First-principles data

Calculations on an O atom (bonded to 2 H, and to Al of the surface; donating an H bond to F) of intact adsorbed H2O on amorphous Al2O3 with 7.2 F per nm² (coverage 0.90 per nm²) with r²SCAN ΔSCF on r²SCAN+rVV10 geometries (remark: its lab check passed, but had no case like this; one small patch, and a learned potential made the glass; the surface is metastable, as it has a lower form; a bond of the surface opens) yield a core-level O 1s binding energy (from the vacuum level of the adsorbate-free surface, calibrated to one measured line) of 541.71 eV, a core-level O 1s binding-energy shift (relative to the substrate's own line) of 3.99 eV, an initial-state part of the O 1s shift (relative to the substrate's own line) of 2.17 eV and a final-state (screening) part of the O 1s shift (relative to the substrate's own line) of 1.82 eV.
With r²SCAN ΔSCF on r²SCAN+rVV10 geometries, we obtain for a surface O atom (bonded to H and Si, and to La of the adsorbate; level with the adsorbate-free surface's top heavy atom) beside the adsorbed product of the step La-O-H* + Hf(NMe2)4 → La-O-Hf(NMe2)3* + HNMe2 (earlier: LaCp3 binds at O-H and loses Cp as CpH, then H2O replaces the grafted group's Cp with OH, releasing CpH (twice)) on (101) surface of α-cristobalite SiO₂ with a single-silanol density of 4.9 nm⁻² (coverage = 0.61/nm2) (remark: its lab check passed, but had no case like this; the product may have lower forms) a core-level O 1s binding energy (from the vacuum level of the adsorbate-free surface, calibrated to one measured line) of 539.01 eV, a core-level O 1s binding-energy shift (relative to the substrate's own line) of 1.04 eV, an initial-state part of the O 1s shift (relative to the substrate's own line) of 0.81 eV and a final-state (screening) part of the O 1s shift (relative to the substrate's own line) of 0.23 eV.
Calculations on an O atom (bonded to Ti of the surface) of reacted N2O (split into N2 (with no bond to the surface) and O (on Ti)) on TiN(111), with a full layer of O in the places of the next N, and H on one O in three (coverage 1.08 per nm²) with r²SCAN ΔSCF on r²SCAN+rVV10 geometries (remark: its lab check passed, but had no case like this; an idealized termination; other products may be lower) yield a core-level O 1s binding energy (from the Fermi level, calibrated to one measured line) of 529.19 eV.
Calculations on an O atom (in OH; bonded to H, and to Si of the surface) of reacted acetylacetone (enol) (split into C5H7O (on Si) and OH (on Si)) on p(2×2) asymmetric-dimer reconstruction of clean Si(100) (coverage = 0.85/nm2) with r²SCAN ΔSCF on r²SCAN+rVV10 geometries (remark: other products may be lower) yield a core-level O 1s binding energy (from the vacuum level of the adsorbate-free surface, calibrated to one measured line) of 537.09 eV.